## amorphous InGaZnO4 capped with amorphous Al2O3, added F atom (bonded to 2 Al at 1.85 to 2.01 Å with an angle of 152°; 4.9 Å into the amorphous Al2O3 from the interface) at an O vacancy with added 2 F (charge 0; 2.4 Å into the amorphous Al2O3 from the interface) in a stack
DFT-HSE06 results
remark: one small model of the interface
fluorine partial atomic charge (IAO scheme, ground state): -0.52 e

## La-incorporated HfO2/SiO2 on Si(001), added F atom (bonded to 1 Si at 1.59 Å; 0.9 Å into the amorphous SiO2 from the Si/SiO2 interface at the channel's lower face) at a Si dangling bond (backed by two Si and one O) with added F (charge 0; 0.2 Å into the amorphous SiO2 from the Si/SiO2 interface at the channel's lower face) in a stack
DFT-HSE06 results
remark: one small model of the interface
fluorine partial atomic charge (IAO scheme, ground state): -0.54 e

## Al2O3/4H-SiC(0001) stack, added F atom (bonded to 1 C at 1.48 Å and 1 Al at 2.15 Å with an angle of 112°; 0.4 Å into the amorphous Al2O3 from the interface at the C face (000-1) of 4H-SiC) at a C dangling bond (backed by three Si) with added F (charge 0; 0.4 Å into the 4H-SiC from the interface at the C face (000-1) of 4H-SiC) in a stack
DFT-HSE06 results
remark: one small model of the interface; includes a wider rearrangement of the stack
fluorine partial atomic charge (IAO scheme, ground state): -0.28 e